a shorted capacitor of polar (Pca21) HfO2 (001) between Rh(110) electrodes, 8 cation planes thick, fcc Rh strained to fit the film, abrupt single-domain model, polarization counted from cubic fluorite, polarized from bottom to top, with one O moved from the film's outermost layer into the electrode at the bottom interface, one per 79 Å², neutral cell | PBEsol with a finer k-mesh on r2SCAN+rVV10 geometries (remark: the same calculation in r2SCAN+rVV10 missed its lab check) | film-to-electrode O transfer energy ΔE: 2.84 eV